HF2⁻-mediated Ge–O cleavage of Ge(OH)F2-OSiH3, a cluster model of oxidized SiGe, in aqueous solution, 3 further explicit waters, etchant at 1 mol/L, associative path / ωB97M-V/SMD//B3LYP-D4 (remark: this method missed its lab check) / ΔE_el(separated reactants → reactant complex) -40.3 kJ mol⁻¹ / ΔE_el(separated reactants → TS1, Ge–F formation + H transfer) -44.5 kJ mol⁻¹ / relative electronic energy of the first intermediate (adduct, separated reactants = 0) -104.3 kJ mol⁻¹ / TS2 electronic energy relative to the reactant asymptote, Ge-F formation with H transfer -88.8 kJ mol⁻¹ / relative electronic energy of the second intermediate (adduct, separated reactants set to zero) -123.0 kJ mol⁻¹ / relative electronic energy of TS3 (H transfer, separated reactants set to zero) -120.8 kJ mol⁻¹
sinoite (Si2N2O), vanadium substitutional on silicon, in its lowest form at each charge / HSE06 hybrid DFT (remark: the supercell may bias an open shell's anisotropy; not checked against measurements) / formation energy relative to the unstrained crystal at -1.5% hydrostatic volume strain, charge -1, Fermi energy at the valence band edge 158 meV / formation energy relative to the unstrained crystal at +1.5% hydrostatic volume strain, charge -1, Fermi energy at the valence band edge -166 meV / strain-induced shift in formation energy under -2% in-plane biaxial strain on (001), q = -1, E_F = E_VBM 380 meV / strain-induced shift in formation energy under +2% in-plane biaxial strain on (001), q = -1, E_F = E_VBM -455 meV / change in defect formation energy at -1% strain under uniaxial stress along [100], charge state -1, Fermi level at the VBM 109 meV / change in defect formation energy at +1% strain under uniaxial stress along [100], charge state -1, Fermi level at the VBM -120 meV
amorphous Si3N4 with 4.3 F and 4.3 NH per nm², N atom (bonded to 2 H and C, and to Si of the surface; donating an H bond to N) of intact adsorbed aniline, coverage 0.86 per nm² / PBEsol ΔSCF on r²SCAN+rVV10 geometries (remark: its lab check passed, but had no case like this; one small patch, and a learned potential made the glass; the surface is metastable, as it has a lower form) / N 1s BE (vs. E_vac of the adsorbate-free surface, one-point calibration to experiment) 405.54 eV / N 1s CLS relative to the substrate component 2.60 eV
CdTe, V_Te, charge 0, atom: Cd with 3 Te at 2.76 to 2.77 Å, 3.4 Å from the defect / PBEsol ΔSCF on r²SCAN geometries (remark: such values missed their lab check, which had only other elements) / ΔBE(Cd 3d) vs. defect-free bulk 0.43 eV
N-covered (11.5 per nm²) rearranged C54-TiSi2(001), starting from the bare surface, 1.57 nm² cell / r²SCAN+rVV10 (remark: a rebuilt layer, which a real surface needn't reach) / number of severed backbonds in the slab cell 37
perovskite SrTiO3 with 6 Nd for Sr and 6 Al for Ti in 8 formula units, one quasi-random cell, stress-free, space group Amm2, pseudocubic axes a ≤ b ≤ c, single domain at 0 K and fixed strain / r²SCAN+rVV10 with PBEsol's Born charges and ε∞ (remark: this method missed its lab check; omits the quantum motion that keeps real SrTiO3 non-polar) / minimum principal static relative permittivity 21.2 / intermediate principal static dielectric constant 31.2 / ε_static (largest eigenvalue) 32.6
amorphous In-Ga-O with In:Ga = 3:1, Ga atom (bonded to 5 O; to 4 O without the defect; 3.21 Å from the defect) at an O vacancy (charge +2; the missing O was bonded to 2 In and 1 Ga; nearest metals In at 2.3 Å, Ga at 2.3 Å, In at 2.4 Å, Ga at 3.2 Å and In at 3.4 Å) / r2SCAN meta-GGA (remark: such values missed their lab check; a learned potential made the glass; includes a lasting rearrangement of the glass) / NQCC C_Q for Ga-71 -9.0 MHz / quadrupolar asymmetry 0.68
the reaction CH3CH* → CH3* + CH* on Rh(100) / harmonic transition-state theory on optB88-vdW//rev-vdW-DF2 (remark: the same calculation in rev-vdW-DF2 missed its lab check on barriers) / log10 k_fwd (s⁻¹) at 200 °C 3.0 / log10 k_fwd (s⁻¹) at 300 °C 4.8 / log10 k_fwd (s⁻¹) at 400 °C 6.0 / log10 k_b (s⁻¹ per site, unit coverages) at 300 °C 0.5
the gas-phase protolysis TiCpCl3 + HCl → TiCl4 + CpH / ωB97M-V//ωB97X-D3(BJ) / Eckart-barrier tunneling enhancement factor at the highest saddle point at 100 °C 1.8 / Eckart-barrier tunneling enhancement factor at the highest saddle point at 200 °C 1.4 / Eckart-barrier tunneling enhancement factor at the highest saddle point at 300 °C 1.3 / Eckart-barrier tunneling enhancement factor at the highest saddle point at 400 °C 1.2
bare 4H-SiC(11-20), N atom (in C4H12NSi; bonded to 2 C and Si, and to Si of the surface) of reacted SiMe3(NMe2) (split into C4H12NSi (on C and Si) and CH3 (on Si)), coverage 0.93 per nm² / r²SCAN+rVV10 (remark: other products may be lower) / length of the shortest nitrogen–carbon bond 1.50 angstrom / largest bond length d(N–C) 1.51 angstrom / N-Si bond distance 1.90 angstrom / adsorbate–surface N–Si bond length 1.93 angstrom / vertical distance above the highest heavy atom of the adsorbate-free surface 1.7 angstrom
surface reaction AlI3* → AlI2* + I* over NiAl(110) (Al/Ni termination) at a Me-amd coverage of 3.0 per nm², 1.64 nm² cell, Me-amd: N,N'-dimethylacetamidinate / RPBE//rev-vdW-DF2 (remark: any barrier to entering the layer is left out; no saddle, as the path falls straight to the products) / peak energy of the proposed reaction pathway with respect to the gaseous reactant 3.11 eV
Co substituting for Al at the Σ5 (210)[001] symmetric tilt grain boundary in CsCl-type RuAl, 0.84 solute atoms per nm² / DFT-LDA (remark: the functionals differ on the solute's moment) / μ(Co solute) 0.99 μ_B